Simulation summary

compound  symmetry  case  expt.  method  result
cubic K2Sn2O3  -  temperature: 300  -  Boltzmann equation in PET-MAD, on a structure that the potential relaxed and DFT didn't  isotropic average of the lattice thermal conductivity κl at room temperature from MLP-based BTE calculations 1.20 W/m·K; MLIP-BTE lattice thermal conductivity κL in the best-conducting direction at room temperature 1.20 W/m·K; lattice contribution to the thermal conductivity at room temperature, minimized over direction (Boltzmann equation, ML interatomic potential) 1.20 W/m·K; highest-to-lowest directional ratio of lattice thermal conductivity κl at room temperature obtained by solving the BTE with a machine learning potential (MLP) 1.00; orientation-averaged phonon thermal conductivity at room temperature excluding phonon-isotope scattering (BTE with MLIP force constants) 1.20 W/m·K; avg. phonon linewidth/frequency (300 K, BTE, ML potential) 5.6 %
tetragonal Y2PdAg2  #139  -  -  DFT-r2SCAN  computed Eg 0.00 eV
rhombohedral Li5Mg3Pd5Ge5  #160  compare: mixture  -  DFT-PBEsol  V_PBEsol 15.33 Å3/atom; PBEsol formation enthalpy ΔHf at 0 K -0.530 eV atom⁻¹
rhombohedral AgO  #148  -  AgO (P21/c): density 7.4 g/cm³ (pycnometer)  DFT-r2SCAN  calculated density 7.88 g/cm^3; decomposition energy (negative if stable) 34 meV per atom; E_coh 2.98 eV atom⁻¹; total density of states (TDOS) at EF 0.57 per eV per atom